Simulation summary

r2SCAN+rVV10 with HSE06 band edges run on cubic Rb2O(111)/tetragonal BaCu2O2(001) stack finished: VBM of the film relative to the substrate = 0.37 eV, CBM of the film relative to the substrate = 0.53 eV
r2SCAN+rVV10 with HSE06 band edges run on tetragonal Cu2ZnGeSe4(001)/cubic SrO(100) stack finished: VBM of the film relative to the substrate = 0.79 eV, CBM of the film relative to the substrate = -3.19 eV
r2SCAN+rVV10 with HSE06 band edges run on SiO2(001) (I-42d)/tetragonal SnO2(100) stack finished: VBM of the film relative to the substrate = -0.47 eV, CBM of the film relative to the substrate = 4.50 eV
r2SCAN+rVV10 with HSE06 band edges run on orthorhombic SrV2O6(001)/InSe(0001) (P6_3/mmc) stack finished: VBM of the film relative to the substrate = -2.45 eV, CBM of the film relative to the substrate = 0.63 eV
r2SCAN+rVV10 with HSE06 band edges run on monoclinic In6S7(001)/TiSi2-type RuAl2(001) stack finished: VBM of the film relative to the substrate = -0.78 eV, CBM of the film relative to the substrate = -0.67 eV
r2SCAN+rVV10 with HSE06 band edges run on trigonal Te(10-10)/monoclinic ZrO2(110) stack finished: VBM of the film relative to the substrate = 2.38 eV, CBM of the film relative to the substrate = -2.41 eV
r2SCAN+rVV10 with HSE06 band edges run on trigonal Cs2PtC2(10-10)/rhombohedral NaLuS2(10-11) stack finished: VBM of the film relative to the substrate = 2.60 eV, CBM of the film relative to the substrate = 0.86 eV
r2SCAN+rVV10 with HSE06 band edges run on c-BN(100)/cubic CoAl2O4(100) stack finished: VBM of the film relative to the substrate = 0.47 eV, CBM of the film relative to the substrate = 1.17 eV